Calculated properties

compound, case, functional, remark, result
(0001)-oriented Ru with a (2×2) superstructure of hcp-bound O (one O per four surface Ru atoms), "reaction HfCl4 → HfCl3* + Cl* at a full inhibitor layer of (dimethylamino)trimethylsilane (bound by SiMe3(NMe2) → SiC3H9* + C2H6N*; 1.1 per nm²), A = 1.76 nm² per cell", r2SCAN+rVV10, -, reacting Hf-Cl distance at the transition state 3.20 Å; reacting Hf-O distance at the transition state 2.01 Å; reacting Cl-Ru distance at the transition state 2.91 Å
bare platinum(111), "reaction HfCl4 → HfCl3* + Cl* at a full inhibitor layer of pyridine (bound by pyridine → C5H4N* + ½ H2; 4.2 per nm²), less one molecule per cell,, A = 1.67 nm² per cell", r2SCAN+rVV10, "the inhibitors move aside, over an unknown barrier", reacting Hf-Cl distance at the transition state 3.17 Å; reacting Cl-Pt distance at the transition state 2.49 Å
bare Cu(111), "reaction HfCl4 → HfCl3* + Cl* at a full inhibitor layer of isopropanol (bound by iPrOH → C3H7O* + ½ H2; 3.4 per nm²), less one molecule per cell,, 1.48 nm² cell", r2SCAN+rVV10, -, reacting Hf-Cl distance at the transition state 3.46 Å; reacting Cl-Cu distance at the transition state 2.34 Å
bare iridium(111), "reaction HfCl4 → HfCl3* + Cl* at a full inhibitor layer of aniline (bound by aniline → aniline*; 1.3 per nm²), less one molecule per cell,, A = 1.59 nm² per cell", r2SCAN+rVV10, -, reacting Hf-Cl distance at the transition state 3.23 Å; reacting Cl-Ir distance at the transition state 2.53 Å